Simulation summary

TS of the protolysis TaH$_2$(CH$_3$)Cl$_2$(g) + H$_2$(g) → TaH$_3$Cl$_2$(g) + CH$_4$(g), along the singlet reaction coordinate by ωB97X-D3(BJ) → magnitude of the imaginary vibrational frequency 996 1/cm, length of the additional Ta-H bond between the two reactants 1.86 Å, Mayer bond index of the additional Ta–H bond joining the two reactants 0.33, net Hirshfeld charge on the first reactant moiety -0.03 e
transition state of the gas-phase ligand exchange Rh(Me-amd)(CO)2 + SiH3N(CH3)2 → Rh(N(CH3)2)(CO)2 + SiH3N(C(CH3)(NCH3))(CH3), singlet path, step 1 of 2; Me-amd: N,N'-dimethylacetamidinate by ωB97X-D3(BJ) → magnitude of the imaginary vibrational frequency 62 1/cm, net Hirshfeld charge on the first reactant moiety -0.04 e